Simulation summary

- CoSe (P63/mmc), -3.6% uniaxial strain along [0001], other dimensions held: DFT (r2SCAN) (remark: doubtful) mean Fermi velocity 3.054 10⁵ m/s
- L12 Pt3Zn: PW91 (remark: doubtful) mean Fermi velocity 3.791 10⁵ m/s